First-principles data

AlN(0001), with three F for every four top Al atoms, recoil ejection of F from the surface, kick along the outward normal to the F atom, which has 2 F-Al bonds to the surface and lies 0.49 Å below the highest atom, 1.00 nm² cell at 0 K
functional: DFT (r2SCAN)
mean fluorine-aluminum bond length to the surface before the kick: 1.99 Å
initial Bader charge of the F recoil atom: -0.90 e
mean Bader charge on the bonded Al neighbors before the kick: 2.44 e